{"formula": "magnesium copper arsenide Mg4Cu3As4", "sg": "#111", "case": "(0 0 1) face", "xc": "RPBE", "DFT-RPBE adsorption energy E_ad of molecularly adsorbed H2O [eV]": -0.61, "RPBE dissociative adsorption energy of H2O (adjacent fragments) [eV]": 0.23}